Calculated properties

Q: What does r2SCAN+rVV10 give for C5H7Cl3N2O in P21/c?
A: The average atomic basin volume of carbon from Bader analysis is 9.0 Å^3, the average atomic basin volume of hydrogen from Bader analysis is 3.3 Å^3, the average atomic basin volume of oxygen from Bader analysis is 19.0 Å^3, the average atomic basin volume of nitrogen from Bader analysis is 15.5 Å^3 and the average atomic basin volume of chlorine from Bader analysis is 31.1 Å^3.

Task: estimate the r2SCAN+rVV10 result for Nb2MoSe2S4 in Cm.
Answer: average atomic basin volume of niobium from Bader analysis 12.6 Å^3, average atomic basin volume of molybdenum from Bader analysis 13.9 Å^3, average atomic basin volume of selenium from Bader analysis 23.9 Å^3 and average atomic basin volume of sulfur from Bader analysis 23.3 Å^3

Q: What does r²SCAN give for CeZn3 in Cmcm?
A: The average atomic basin volume of cerium from Bader analysis is 21.8 Å^3 and the average atomic basin volume of zinc from Bader analysis is 18.4 Å^3.

Q: What does r²SCAN give for LiBa2Al(CN2)4 in P212121?
A: The average atomic basin volume of lithium from Bader analysis is 3.3 Å^3, the average atomic basin volume of barium from Bader analysis is 25.5 Å^3, the average atomic basin volume of aluminum from Bader analysis is 3.9 Å^3, the average atomic basin volume of carbon from Bader analysis is 7.0 Å^3 and the average atomic basin volume of nitrogen from Bader analysis is 19.4 Å^3.

Task: estimate the r2SCAN+U result for Ce2PuO4Te in P4/mmm.
Answer: average atomic basin volume of cerium from Bader analysis 18.9 Å^3, average atomic basin volume of plutonium from Bader analysis 16.1 Å^3, average atomic basin volume of oxygen from Bader analysis 12.9 Å^3 and average atomic basin volume of tellurium from Bader analysis 40.5 Å^3

Q: What does r2SCAN+rVV10 give for CsSrSbSe4 in P21/m?
A: The average atomic basin volume of cesium from Bader analysis is 39.2 Å^3, the average atomic basin volume of strontium from Bader analysis is 20.2 Å^3, the average atomic basin volume of antimony from Bader analysis is 21.2 Å^3 and the average atomic basin volume of selenium from Bader analysis is 40.1 Å^3.

Q: What does r²SCAN give for CaLaCu2Ge4 in Amm2?
A: The average atomic basin volume of calcium from Bader analysis is 14.2 Å^3, the average atomic basin volume of lanthanum from Bader analysis is 22.1 Å^3, the average atomic basin volume of copper from Bader analysis is 15.3 Å^3 and the average atomic basin volume of germanium from Bader analysis is 22.6 Å^3.

Task: estimate the r²SCAN result for Dy5Ga3 in I4/mcm.
Answer: average atomic basin volume of dysprosium from Bader analysis 21.4 Å^3 and average atomic basin volume of gallium from Bader analysis 32.0 Å^3

Q: What does r²SCAN give for Y3Ag3TeS8 in R-3m?
A: The average atomic basin volume of silver from Bader analysis is 19.1 Å^3, the average atomic basin volume of yttrium from Bader analysis is 14.5 Å^3, the average atomic basin volume of tellurium from Bader analysis is 18.9 Å^3 and the average atomic basin volume of sulfur from Bader analysis is 27.6 Å^3.

Task: estimate the r2SCAN+U+rVV10 result for Cs4LiMn3Br12 in Im-3m.
Answer: average atomic basin volume of cesium from Bader analysis 36.3 Å^3, average atomic basin volume of lithium from Bader analysis 4.1 Å^3, average atomic basin volume of manganese from Bader analysis 11.7 Å^3 and average atomic basin volume of bromine from Bader analysis 35.5 Å^3

Q: What does r2SCAN+rVV10 give for KNbI6 in F-43m?
A: The average atomic basin volume of potassium from Bader analysis is 25.5 Å^3, the average atomic basin volume of niobium from Bader analysis is 14.1 Å^3 and the average atomic basin volume of iodine from Bader analysis is 48.8 Å^3.

Task: estimate the r²SCAN result for Ba2Cu3Ge5 in Ibam.
Answer: average atomic basin volume of barium from Bader analysis 24.4 Å^3, average atomic basin volume of copper from Bader analysis 16.2 Å^3 and average atomic basin volume of germanium from Bader analysis 21.4 Å^3

Task: estimate the r²SCAN result for GdPaRu2 in P4/mmm.
Answer: average atomic basin volume of gadolinium from Bader analysis 18.0 Å^3, average atomic basin volume of protactinium from Bader analysis 18.9 Å^3 and average atomic basin volume of ruthenium from Bader analysis 22.3 Å^3

Task: estimate the r²SCAN result for Sc4SbS3 in P63/mmc.
Answer: average atomic basin volume of scandium from Bader analysis 11.1 Å^3, average atomic basin volume of antimony from Bader analysis 34.1 Å^3 and average atomic basin volume of sulfur from Bader analysis 25.4 Å^3

Task: estimate the r2SCAN+rVV10 result for K2Ge3Br8 in C2/m.
Answer: average atomic basin volume of potassium from Bader analysis 21.8 Å^3, average atomic basin volume of germanium from Bader analysis 17.8 Å^3 and average atomic basin volume of bromine from Bader analysis 39.0 Å^3

Q: What does r2SCAN+U give for BaNi2In8O15 in Cmc21?
A: The average atomic basin volume of barium from Bader analysis is 25.5 Å^3, the average atomic basin volume of nickel from Bader analysis is 8.9 Å^3, the average atomic basin volume of indium from Bader analysis is 11.8 Å^3 and the average atomic basin volume of oxygen from Bader analysis is 13.4 Å^3.

Q: What does r²SCAN give for Sc3Zr2TaN6 in C2/m?
A: The average atomic basin volume of scandium from Bader analysis is 8.8 Å^3, the average atomic basin volume of zirconium from Bader analysis is 11.1 Å^3, the average atomic basin volume of tantalum from Bader analysis is 11.3 Å^3 and the average atomic basin volume of nitrogen from Bader analysis is 12.8 Å^3.

Q: What does r2SCAN+rVV10 give for Cs2AgAuCl6 in Fm-3m?
A: The average atomic basin volume of cesium from Bader analysis is 34.8 Å^3, the average atomic basin volume of silver from Bader analysis is 16.4 Å^3, the average atomic basin volume of gold from Bader analysis is 17.6 Å^3 and the average atomic basin volume of chlorine from Bader analysis is 27.2 Å^3.

Q: What does r²SCAN give for AlZr3N2 in P63/mmc?
A: The average atomic basin volume of aluminum from Bader analysis is 23.4 Å^3, the average atomic basin volume of zirconium from Bader analysis is 13.7 Å^3 and the average atomic basin volume of nitrogen from Bader analysis is 12.4 Å^3.

Task: estimate the r²SCAN result for CrRh6In5 in Cmmm.
Answer: average atomic basin volume of chromium from Bader analysis 11.2 Å^3, average atomic basin volume of rhodium from Bader analysis 18.0 Å^3 and average atomic basin volume of indium from Bader analysis 14.7 Å^3

Task: estimate the r²SCAN result for MgNi6Sb in Pmm2.
Answer: average atomic basin volume of magnesium from Bader analysis 5.0 Å^3, average atomic basin volume of nickel from Bader analysis 12.7 Å^3 and average atomic basin volume of antimony from Bader analysis 16.4 Å^3

Task: estimate the r²SCAN result for AgRhS2 in R3m.
Answer: average atomic basin volume of silver from Bader analysis 21.2 Å^3, average atomic basin volume of rhodium from Bader analysis 13.8 Å^3 and average atomic basin volume of sulfur from Bader analysis 18.9 Å^3

Task: estimate the r2SCAN+rVV10 result for ScPSe2S2 in P-1.
Answer: average atomic basin volume of scandium from Bader analysis 10.8 Å^3, average atomic basin volume of phosphorus from Bader analysis 12.3 Å^3, average atomic basin volume of selenium from Bader analysis 30.6 Å^3 and average atomic basin volume of sulfur from Bader analysis 27.7 Å^3

Q: What does r2SCAN+rVV10 give for Bi2MgSe4 in R-3m?
A: The average atomic basin volume of magnesium from Bader analysis is 6.4 Å^3, the average atomic basin volume of bismuth from Bader analysis is 23.8 Å^3 and the average atomic basin volume of selenium from Bader analysis is 33.2 Å^3.

Q: What does r2SCAN+rVV10 give for C10H13NOS in P-1?
A: The average atomic basin volume of carbon from Bader analysis is 9.7 Å^3, the average atomic basin volume of hydrogen from Bader analysis is 6.4 Å^3, the average atomic basin volume of oxygen from Bader analysis is 12.8 Å^3, the average atomic basin volume of nitrogen from Bader analysis is 14.4 Å^3 and the average atomic basin volume of sulfur from Bader analysis is 32.0 Å^3.

Task: estimate the r²SCAN result for BaYCuS3 in P21/m.
Answer: average atomic basin volume of barium from Bader analysis 26.3 Å^3, average atomic basin volume of yttrium from Bader analysis 14.4 Å^3, average atomic basin volume of copper from Bader analysis 13.0 Å^3 and average atomic basin volume of sulfur from Bader analysis 30.0 Å^3

Q: What does r2SCAN+rVV10 give for K4Y3ThS8 in R-3m?
A: The average atomic basin volume of potassium from Bader analysis is 20.5 Å^3, the average atomic basin volume of yttrium from Bader analysis is 14.9 Å^3, the average atomic basin volume of thorium from Bader analysis is 21.4 Å^3 and the average atomic basin volume of sulfur from Bader analysis is 33.0 Å^3.

Q: What does r²SCAN give for Ti6CuAl3 in P21/m?
A: The average atomic basin volume of titanium from Bader analysis is 13.7 Å^3, the average atomic basin volume of copper from Bader analysis is 18.1 Å^3 and the average atomic basin volume of aluminum from Bader analysis is 19.9 Å^3.

Task: estimate the r²SCAN result for WFePd14 in P4/mmm.
Answer: average atomic basin volume of tungsten from Bader analysis 13.5 Å^3, average atomic basin volume of iron from Bader analysis 10.6 Å^3 and average atomic basin volume of palladium from Bader analysis 15.2 Å^3

Task: estimate the r2SCAN+rVV10 result for Ca2AuSi in R3m.
Answer: average atomic basin volume of calcium from Bader analysis 28.3 Å^3, average atomic basin volume of gold from Bader analysis 33.4 Å^3 and average atomic basin volume of silicon from Bader analysis 26.9 Å^3

Q: What does r²SCAN give for KLi3GeS4 in P-1?
A: The average atomic basin volume of potassium from Bader analysis is 21.9 Å^3, the average atomic basin volume of lithium from Bader analysis is 3.7 Å^3, the average atomic basin volume of germanium from Bader analysis is 12.8 Å^3 and the average atomic basin volume of sulfur from Bader analysis is 36.6 Å^3.

Task: estimate the r²SCAN result for LiBaIrF6 in P312.
Answer: average atomic basin volume of lithium from Bader analysis 3.0 Å^3, average atomic basin volume of barium from Bader analysis 26.2 Å^3, average atomic basin volume of iridium from Bader analysis 14.3 Å^3 and average atomic basin volume of fluorine from Bader analysis 15.5 Å^3